{"compound": "gas-phase dissociative ionization e⁻ + Mg(OH)(OtBu) → Mg(OtBu) + OH⁺ + 2 e⁻", "method": "ωB97M-V//ωB97X-D3(BJ)", "remark": "not checked against measurements", "thermodynamic energy threshold E_thr at 0 K [eV]": 17.66}